Computed values

1. CPN$_3$ (#4): r2SCAN+rVV10 magnetic moment 0.00 μB per atom
2. lanthanum gold sulfide LaAu$_3$S$_3$ (#70): r2SCAN+rVV10 magnetic moment 0.00 μB per atom
3. lithium copper manganese telluride LiCuMn$_3$Te$_4$ (#33): HSE06 hybrid DFT calculated least direct gap 1.39 eV
4. Ga2O2(SeO3) (P21/c): r2SCAN+rVV10 volume 11.4 Å³ per atom
5. Hg2Ru2O7 (Fd-3m): r2SCAN+rVV10, by a search for non-collinear orders net moment with spins free to turn 0.00 μB per formula unit
6. manganese iron hafnium nitride MnFeHfN$_3$ (#160): r2SCAN meta-GGA calculated band gap 0.00 eV
7. BeB$_{10}$C$_4$ (#5): r2SCAN meta-GGA shear modulus 215 GPa, Young's modulus 491 GPa
8. NiTeO$_3$ (#148): HSE06 hybrid DFT calculated band gap 3.71 eV
9. vanadium nickel carbide VNiC (#147): r2SCAN meta-GGA (remark: the magnetic order is undecided) magnetic moment 0.21 μB per atom
10. ruthenium iridium oxide Ru$_2$IrO$_7$ (#52): r2SCAN+rVV10 formation energy -1.00 eV per atom
11. Bi2IrO7 (Imma): r2SCAN+rVV10 formation energy -0.82 eV per atom
12. ZrTiCr2Ge2 (Pmn21), (111) surface: r2SCAN meta-GGA surface energy 1.90 J/m²
13. Ga(HF$_2$)F$_2$ (#9): r2SCAN+rVV10 density 4.11 g/cm³, energy above competing phases 44 meV/atom, cohesive energy 3.96 eV/atom
14. W2N3 (P-62m): r2SCAN meta-GGA volume 11.1 Å³ per atom
15. Na$_2$S$_4$O$_6$·2H$_2$O (#5): r2SCAN+rVV10 calculated band gap 3.85 eV
16. molybdenum sulfide MoS$_3$ (#5): r2SCAN+rVV10 density 3.88 g/cm³, energy above competing phases 23 meV/atom, cohesive energy 4.53 eV/atom